Within HSE06, C12H16N4Na in C2/c is found to have a calculated E_gap of 1.05 eV.
When FeTe2 (Pnnm) is measured, the band gap is 0.92 eV (thermal gap). Within GW (G0W0 from r2SCAN), marcasite FeTe2 in Pnnm is found to have a calculated E_gap of 0.63 eV.
Within GW (G0W0 from r2SCAN), Lu2O2(O2) in C2/m is found to have a calculated E_gap of 6.57 eV.
the sodium zinc fluoride Na6ZnF12 in R-3 was studied in HSE06, where its calculated E_gap equals 0.71 eV.
the cesium thorium plutonium selenide Cs3ThPu2Se6 in C2/m was studied in HSE06, where its calculated E_gap equals 0.34 eV.
Within GW (G0W0 from HSE06), Ag2SnTeSe2 in Cmc21 is found to have a calculated E_gap of 1.07 eV.
the rubidium silver chromium bromide RbAgCrBr6 in P312 was studied in HSE06, where its calculated E_gap equals 0.35 eV.
In experiments on AgIO3 (Pca21), the band gap is 3.4 eV (approximate value). Within G0W0 from r2SCAN, plus r2SCAN's shift by spin-orbit coupling, AgIO3 in Pca21 (geometry from r2SCAN plus rVV10 nonlocal correlation) is found to have a calculated E_gap of 4.34 eV.